DFT-PBEsol run on hexagonal La₃RhPt₂In₃ (P6̄2m, #189), (101̄0) facet, 19.9 Å film finished: D(E) averaged from about 0.2 eV below to about 0.2 eV above EF = 0.713 states/eV per atom